{"compound": "ordered In0.2Ga0.8P0.6Sb0.4", "space_group": "Imm2, #44", "system": "uniaxial strain ε = +0.8% along [001]", "method": "r²SCAN", "calculated minimum direct band gap [eV]": 0.320}
{"compound": "Na2SbTe4Y", "space_group": "P2/m, #10", "method": "HSE06", "calculated minimum direct band gap [eV]": 1.715, "direction-averaged hole mass m_h (harmonic mean) [m₀]": 0.312}
{"compound": "zincblende Si0.5Sn0.5", "system": "(111) biaxial strain, ε = +1.5%", "method": "SCAN0", "calculated minimum direct band gap [eV]": 1.979, "strain energy [meV per atom]": 6.159, "mean biaxial stress (tension positive) [GPa]": 2.413}
{"compound": "AlIn5N7Y", "space_group": "R3m, #160", "system": "(0001) biaxial strain, ε = +2%", "method": "PBEsol", "calculated minimum direct band gap [eV]": 0.630}
{"compound": "Cs2TaOBr5", "space_group": "I4mm", "method": "SG4", "calculated minimum direct band gap [eV]": 2.040}
{"compound": "In2ZrCl6", "space_group": "P-31m", "system": "at 6 GPa", "method": "SCAN0", "calculated minimum direct band gap [eV]": 2.655}
{"compound": "Hf2GeSiO8", "space_group": "P2/m", "system": "on the lattice of Hf2SnSiO8", "method": "r²SCAN", "calculated minimum direct band gap [eV]": 2.055}
{"compound": "Cu4P3Se4", "space_group": "P-1, #2", "method": "M08-SO", "calculated minimum direct band gap [eV]": 4.118}
{"compound": "C5H3ClN2O2", "space_group": "P1, #1", "system": "P = 4 GPa", "method": "HSE06+D3", "calculated minimum direct band gap [eV]": 3.644, "median optical transition energy E_med [eV]": 8.825}
{"compound": "AuIn3O6", "space_group": "P-1, #2", "system": "P = 2 GPa", "method": "BLYP+D3(BJ)", "calculated minimum direct band gap [eV]": 1.474}
{"compound": "MgO6SrTaY", "space_group": "F-43m, #216", "system": "with the lattice vectors of BaMgYTaO6", "method": "r²SCAN", "calculated minimum direct band gap [eV]": 3.571}
{"compound": "CdPb2SnTe4", "space_group": "R3m, #160", "system": "ε = -1.5% along [0001], all other strain components zero", "method": "r²SCAN", "calculated minimum direct band gap [eV]": 0.809}
{"compound": "AlVO4", "space_group": "Cmcm", "method": "DD-RSH-CAM", "calculated minimum direct band gap [eV]": 6.323}
{"compound": "C10H4Cl2N2S", "space_group": "P-1, #2", "method": "GW (G₀W₀@r²SCAN)", "calculated minimum direct band gap [eV]": 3.537}
{"compound": "HfO2", "space_group": "P3121", "method": "WC", "calculated minimum direct band gap [eV]": 4.831, "experiment": "HfO2 (phase not stated): smallest direct gap = 5.9 eV"}
{"compound": "C2N2", "space_group": "Pbca, #61", "system": "P = 2 GPa", "method": "LDA", "calculated minimum direct band gap [eV]": 4.335}